First-principles data

crystal  symmetry  case  theory  valence band maximum below the vacuum level [eV]  expt.
Sn3Mg2Se6S2  P213, no. 198  (100) face  r²SCAN+rVV10  6.14  -
ZnBa2N2  I4/mmm, no. 139  (110) face  DFT (r2SCAN)  2.68  -
V2TiMgO8  C2/m, no. 12  (11-2) face  DFT (r2SCAN)  7.69  -
GaGeVO5  Pnma, no. 62  (100) face  DFT (r2SCAN)  5.81  -
beta′-MoO3  P21/c, no. 14  (001) face  DFT (r2SCAN)  8.03  MoO3 (Pnma): ionisation energy = 9.5 eV
1T-PtS2  -  (0001) face  r²SCAN+rVV10  5.99  -
ThMgGe3O9  R-3, no. 148  (0001) face  DFT (r2SCAN)  5.87  -
KSc(CO3)2  R-3c  (0001) surface  DFT (r2SCAN)  4.77  -